First-principles data

The (102) surface plane of intermetallic LiZn3Ga [P21/m, #11] was studied in DFT-r2SCAN, where its E_surf equals 0.80 J m⁻².

The (111) surface plane of AlCl4I3 [Pmn21, #31] was studied in r2SCAN+rVV10, where its E_surf equals 0.10 J m⁻².

The (201) surface of LaSnO [P4/nmm] was studied in r2SCAN+rVV10, where its E_surf equals 0.80 J m⁻².

The (10-2) surface of Ba2UO5 [C2/c] was studied in DFT-r2SCAN, where its E_surf equals 0.75 J m⁻².